First-principles data

Ba6MgPbO2 (Fm-3m) by PBEsol → bulk elastic modulus 34 GPa
SmPtSi (I41md, #109) by PBEsol → net magnetization 1.89 μB/atom
Ru2PtGa3 (P4/mmm, #123), neutral antisite Ga on the Ru sublattice (Ga_Ru), 24-atom cell by HISS → N(E) within ~0.4 eV of E_F 0.180 states/eV per atom
PtSSe (R-3m) by rVV10 → cell volume per atom 21.1 Å3/atom